rev-vdW-DF2 run on Si(100)-(2×1) surface made up of H–Si–Si–OH dimers with all OH groups on one side of the row, band of the Si-O stretch of OH bonded to Si (one mode per cell) at the reacting site before the step O-H* + SiMe3(NMe2) → O-SiMe3* + HNMe2, simulation cell of 1.2 nm² finished: band position (harmonic approximation) = 776 cm^-1